Calculated properties

r2SCAN meta-GGA predicts that ScCo2Sn (Fm-3m) (+1.5% biaxial strain in the (001) plane) has a wavenumber of the lowest-lying optical phonon at the Brillouin zone centre (negative if imaginary) of 172.9 cm-1.